Computed values

We ran r2SCAN+rVV10 on the etch reaction ZrF4(s) + 4 H2(g) → ZrH4(g) + 4 HF(g) of ZrF$_4$ (bulk) [C2/c] and found that its total reaction energy per atom removed is 12.28 eV.
We ran HSE06-D3(BJ)//r2SCAN+rVV10 on the reaction Al* + 3 F* + 3 HBr(g) → Al vacancy + AlBr3(g) + 3 HF(g) at a top Al atom (originally bonded to 3 F and 3 O) on fluorinated α-Al2O3(0001), with 10.2 F per nm² (in a rebuilt form of the surface, 1.37 nm² cell) (remark: r2SCAN+rVV10 missed its lab check on which materials etch; the starting site has a lower form; the surface has many rebuilt forms, and lower ones may exist) and found that its total reaction energy per atom removed is 4.92 eV.
We ran rev-vdW-DF2//r2SCAN+rVV10 on the reaction Al* + 3 F* + CH4(g) → Al vacancy + AlF2(CH3)(g) + HF(g) at a top Al atom (originally bonded to 5 F) on amorphous form of AlF$_3$ (surface unit cell of 1.39 nm²) (remark: r2SCAN+rVV10 missed its lab check on which materials etch; one site of one small amorphous model) and found that its total reaction energy per atom removed is 5.36 eV.
We ran RPBE//r2SCAN+rVV10 on the reaction Hf* + 4 Cl* + 2 CH3CN(g) → Hf vacancy + HfCl4(CH3CN)2(g) at a top Hf atom (originally bonded to 4 O and 3 Cl) on chlorinated (-111) facet of m-HfO$_2$ carrying 9.2 Cl per square nanometre (surface unit cell of 1.31 nm²) (remark: not checked against measurements; includes the strain of a crowded layer; may include a rearrangement of the surface) and found that its total reaction energy per atom removed is -3.03 eV.
We ran r2SCAN+rVV10 on the reaction La* + 3 F* + 2 Ga(NMe2)3(g) → La vacancy + LaF(NMe2)2(g) + 2 GaF(NMe2)2(g) at a top La atom (originally bonded to 9 F) on LaF$_3$ (0001) surface (surface unit cell of 1.33 nm²) (remark: this method missed its lab check on which materials etch) and found that its total reaction energy per atom removed is 7.87 eV.
When the reaction Zr* + 4 F* + pyridine(g) → Zr vacancy + ZrF4(py)(g) (py = pyridine) at a top Zr atom (originally bonded to 6 F) on (-111) surface of β-ZrF$_4$ (surface unit cell of 1.80 nm²) is calculated with HSE06-D3(BJ)//r2SCAN+rVV10 (remark: not checked against measurements), the total reaction energy per atom removed is 1.35 eV.